crystal	symmetry	theory	density of states within about 0.2 eV of the Fermi level [states/eV per atom]
SrBi2NbO6	R3	r2SCAN	0.250